Computed values

- FeGa3N4 (P3m1): DFT-r2SCAN magnetization allowing for noncollinear spins 0.00 T, m_net per magnetic atom (spins free to rotate) 0.00 Bohr magnetons